Simulation summary

FeCoScGe2 [I-4m2], Zn replacing Fe (Zn(Fe)), 1 in 5 | r²SCAN+rVV10 | density of electronic states g(E) within roughly 0.4 eV on either side of the Fermi level: 0.645 states/eV per atom
Sc7CBr12 [R3], Se replacing Br (Se(Br)) (site 3 of 4), 1 in 24 | rev-vdW-DF2 | density of electronic states g(E) within roughly 0.4 eV on either side of the Fermi level: 0.426 states/eV per atom
Cu2NiLa [P63/mmc], Y replacing La (Y(La)), 25% Y | DFT-HSE06 | density of electronic states g(E) within roughly 0.4 eV on either side of the Fermi level: 0.468 states/eV per atom
RuNa2F6 [P-31m] | BEEF-vdW | density of electronic states g(E) within roughly 0.4 eV on either side of the Fermi level: 0.417 states/eV per atom | spin polarization near the Fermi level: -99.81 % | highest spin magnetic moment among all atomic sites: 1.549 μB